At the r2SCAN+rVV10 level, tricarbonyl(cycloheptatriene)molybdenum adsorbed on a full inhibitor layer of aniline (bound by aniline → C6H6N* + ½ H2; 4.5 per nm²) on clean TiN(100) surface (surface cell area 1.78 nm²) shows a closest approach of the molecule's C to any inhibitor H atom of 2.64 angstrom, a z-position of the precursor Mo relative to the top heavy atom of the undisturbed layer of 3.8 angstrom and a net molecular charge in the adsorbed state (Bader partitioning) of -0.02 e.

According to transition-state theory on ωB97M-V//r2SCAN+rVV10, the reaction O-H* + Hf(OiPr)4 → O-Hf(OiPr)3* + iPrOH (Hf(OiPr)4 = tetraisopropoxohafnium) at a full inhibitor layer of bis(dimethylamino)dimethylsilane (bound by SiMe2(NMe2)2 + H* → SiC4H12N* + C2H7N; 1.7 per nm²) on amorphous HfO₂ with 6.7×10¹⁴ OH/cm² (1.19 nm² surface unit cell, gas-phase pressure of 10 Pa) (remark: not checked against measurements; a surface atom is drawn up, over an unknown barrier; from a constrained structure, not a true saddle; one patch of a glass that a learned potential made; the top may be a constrained point on the way into the layer; with estimated vibrations) has a decadic logarithm of the reverse reaction rate constant, k in s⁻¹, at 250 °C of 8.3 and a log10 of the reactive sticking coefficient at 250 °C of -11.5.

At the transition-state theory on optB88-vdW//r2SCAN+rVV10 level, dicobalt hexacarbonyl tert-butylacetylene adsorbed on a full inhibitor layer of aniline (bound by aniline → C6H6N* + ½ H2; 5.4 per nm²), less one molecule per cell, on pristine Cu(111) (1.48 nm² surface unit cell, gas-phase pressure of 10 Pa) (remark: not checked against measurements; with estimated vibrations) shows a log10 of the fractional coverage of physisorbed or chemisorbed intact molecules in equilibrium with the gas at 250 °C, not counting reactions of -5.7.

At the rev-vdW-DF2//r2SCAN+rVV10 level, the reaction [C5H14NSi]* + Ta(NtBu)(NMe2)3 → NMe2* + [C5H14NSi]Ta(NtBu)(NMe2)2* (Ta(NtBu)(NMe2)3 = (tert-butylimido)tris(dimethylamido)tantalum) at a full inhibitor layer of (dimethylamino)trimethylsilane (bound by SiMe3(NMe2) → SiC5H14N* + ½ H2; 1.9 per nm²) on pristine Ru(0001) (surface cell area 1.57 nm²) (remark: not checked against measurements; from a constrained structure, not a true saddle) shows an activation barrier relative to the adsorbed state of 3.32 eV.

According to r2SCAN+rVV10, the reaction Ru(cymene)* + H2 → Ru(H2)* + cymene on amorphous MoO3 with 4.1 OH per nm² (a model of molybdenum's native oxide), carrying the product of Ru(cymene)(chd) → Ru(cymene)* + chd (surface cell area 1.46 nm²) (remark: not checked against measurements; a structure isn't fully relaxed; its electronic state is in doubt; one patch of a glass that a learned potential made; the precursor's own reaction is doubtful) has an overall reaction energy, separated reactants to separated products of 1.54 eV.

According to transition-state theory on r2SCAN+rVV10, Co(CO)3(NO) adsorbed on amorphous SiO₂ with 4.1×10¹⁴ OH/cm² (1.45 nm² surface unit cell, gas-phase pressure of 10 Pa) (remark: not checked against measurements; one patch of a glass that a learned potential made; the slab has a lower form) has a log10 of the fractional coverage of physisorbed or chemisorbed intact molecules in equilibrium with the gas at 250 °C, not counting reactions of -7.7.

At the r2SCAN+rVV10 level, the reaction RuCp2 → C10H9Ru* + H* (by C-H scission, with the H going to the surface's O; RuCp2 = bis(cyclopentadienyl)ruthenium) on 0.50 ML O/W(110) in the (2×1) phase (3-fold hollow sites) (surface cell area 1.13 nm²) (remark: not checked against measurements) shows a reaction energy to the adsorbed products, relative to the separated reactants of -0.50 eV.

At the r2SCAN+rVV10 level, the reaction HfCl4 → HfCl3* + Cl* at a full inhibitor layer of aniline (bound by aniline → C6H6N* + H*; 2.7 per nm²) on bare amorphous Al2O3 (1.11 nm² cell) (remark: one patch of a glass that a learned potential made) shows a r‡(Hf–Cl) for the reacting atoms of 3.18 angstrom, a r‡(Hf–O) for the reacting atoms of 2.62 angstrom and a r‡(Cl–Al) for the reacting atoms of 2.72 angstrom.

At the r2SCAN+rVV10 level, the reaction N-H* + Hf(MeCp)2Me(OMe) → N-Hf(MeCp)2Me* + MeOH (Hf(MeCp)2Me(OMe) = methoxo(methyl)bis(methylcyclopentadienyl)hafnium) on a-Si₃N₄ surface at coverages of 4.3 nm⁻² for F and 4.3 nm⁻² for NH (surface cell area 1.16 nm²) (remark: one patch of a glass that a learned potential made; the slab has a lower form) shows a dTS(H–O) of the bond formed in the reaction of 1.20 angstrom, a dTS(Hf–N) of the bond formed in the reaction of 2.46 angstrom, a dTS(N–H) of the bond cleaved in the reaction of 1.28 angstrom, a dTS(Hf–O) of the bond cleaved in the reaction of 2.20 angstrom, a lower bound on the imaginary frequency along the reaction coordinate at the transition state of 893 1/cm and a zero-point energy correction to the transition-state energy relative to the separated reactants of -0.03 eV.

According to transition-state theory on optB88-vdW//r2SCAN+rVV10, the reaction [O]* + Mo(cht)(CO)3 → [O]Mo(cht)(CO)2* + CO (Mo(cht)(CO)3 = tricarbonyl(cycloheptatriene)molybdenum) at a full inhibitor layer of acetic acid (bound by AcOH → C2H3O* + O* + ½ H2; 3.9 per nm²) on pristine Mo(110) (1.54 nm² surface unit cell, gas-phase pressure of 10 Pa) (remark: not checked against measurements; a spectator ligand has slipped on or left its metal; from a constrained structure, not a true saddle; with estimated vibrations) has a decadic logarithm of the reverse reaction rate constant, k in s⁻¹, at 250 °C of 7.9.